{"formula": "Mg2Pt3Ga2", "sg": "R-3m, rhombohedral", "xc": "r2SCAN meta-GGA", "formation energy from the elements [eV per atom]": -0.80}
{"formula": "FeGa4", "sg": "Im-3m, cubic", "xc": "r2SCAN meta-GGA", "formation energy from the elements [eV per atom]": -0.08}